First-principles data

Calculations on Pt4Cu3Al (I4/mmm) with r2SCAN yield a B$_0$ of 214 GPa.

With r2SCAN, we obtain for tetragonal Ag$_8$Sn (No. 139) a B$_0$ of 97 GPa.

Calculations on tetragonal Ca$_2$LaIn$_9$ (No. 139) (I4/mmm chemical order, 67% hetero-pairs) with PBEsol yield a B$_0$ of 49 GPa.

With PBEsol, we obtain for monoclinic CaSF (No. 12) a B$_0$ of 52 GPa.

With MACE-MPA-0 (machine-learned potential), we obtain for monoclinic BaCrMoO$_6$ (No. 8) (remark: doubtful: it relaxed to a cell whose proportions differ from the given one's by over 8%) a B$_0$ of 49 GPa.

Calculations on tetragonal PdAu$_6$Sn (No. 139) with HSE06 yield a B$_0$ of 139 GPa.

Calculations on orthorhombic Sr$_4$AuAg$_3$ (No. 25) (fixed Sr$_4$AuZn$_3$ cell) with PBEsol yield a B$_0$ of 36 GPa.

With PET-MAD-S 1.6 (machine-learned potential), we obtain for V2Au3 (I4/mmm) a B$_0$ of 159 GPa.